transition-state theory on rev-vdW-DF2//r2SCAN+rVV10 gives the reaction C4H11O2Si* + H* → C4H10 + H2O2Si* at a full inhibitor layer of butyltrihydroxysilane (bound by Si(nBu)(OH)3 + H* → SiC4H11O2* + H2O; 2.8 per nm²) on a-SiO2 (4.1 OH/nm²) (supercell area of 1.45 nm²) (remark: r2SCAN+rVV10 missed its lab check on layers' densities and losses; a higher saddle may lie on the way; one patch of a glass that a learned potential made; the slab has a lower form; with estimated vibrations) a decadic logarithm of the rate constant for the forward step in s⁻¹ at 250 °C of -10.8.
transition-state theory on optB88-vdW//r2SCAN+rVV10 predicts that the reaction C2H5O* → C2H5* + O* at a full inhibitor layer of ethanol (bound by EtOH → C2H5O* + ½ H2; 4.7 per nm²) on bare copper(111) (supercell area of 1.48 nm²) (remark: r2SCAN+rVV10 missed its lab check on layers' densities and losses; with estimated vibrations) has a decadic logarithm of the rate constant for the forward step in s⁻¹ at 250 °C of -1.4.
transition-state theory on rev-vdW-DF2//r2SCAN+rVV10 gives the reaction C4H11Si* + H* → C4H10 + H2Si* at a full inhibitor layer of butylsilane (bound by SiH3(nBu) + H* → SiC4H11* + H2; 2.7 per nm²) on a-Al2O3 (7.2 OH/nm²) (supercell area of 1.11 nm²) (remark: r2SCAN+rVV10 missed its lab check on layers' densities and losses; one patch of a glass that a learned potential made; the slab has a lower form; with estimated vibrations) a decadic logarithm of the rate constant for the forward step in s⁻¹ at 250 °C of -2.2.